GaAs, Zn-Sn pair (Zn_Ga–Sn_Ga), charge 0, atom: Sn with 4 As at 2.58 to 2.61 Å, part of the defect / PBEsol ΔSCF on r²SCAN geometries (remark: such values missed their lab check, which had only other elements; one k-point can split like atoms by about 0.3 eV) / ΔEB(Sn 3d) relative to Sn_Ga (q = +1) -0.26 eV